DFT results

ReCr₂SrO₆ [R3̄] by r2SCAN+U -> rigidity modulus 47 GPa, modulus of elasticity 123 GPa
AlPt₂Cs(100) [I4̄2d] by DFT-r2SCAN (remark: perhaps lowered by a distortion) -> surface energy per unit area 0.07 J m-2